When a (0001)-oriented surface of rhombohedral Bi4Pt2Li (R-3m, rhombohedral) is calculated with r²SCAN+D4, the work function is 3.9 eV.

We ran r2SCAN on a (110)-oriented surface of tetragonal Ga2AsS (P4/mmm, tetragonal) and found that its work function is 4.4 eV.

We ran r2SCAN on a (100)-oriented surface of tetragonal Pd5Co4 (I4/mmm, tetragonal) and found that its work function is 4.5 eV.

We ran r2SCAN on a (001)-oriented surface of monoclinic GaRuCo4 (C2/m, monoclinic) and found that its work function is 4.4 eV.

We ran r2SCAN on a (210)-oriented surface of cubic InTb3C (Pm-3m, cubic) and found that its work function is 3.0 eV.

When a (210)-oriented surface of tetragonal Ni2MgLa2 (P4/mbm, tetragonal) (spin-paired calculation) is calculated with r2SCAN, the work function is 3.3 eV.

We ran r2SCAN on a (210)-oriented surface of cubic ZnIrTi6 (Pm-3, cubic) and found that its work function is 4.0 eV.

We ran r2SCAN on a (20-1)-oriented surface of monoclinic NiGeP (P21/c, monoclinic) (spin-paired calculation) and found that its work function is 4.7 eV.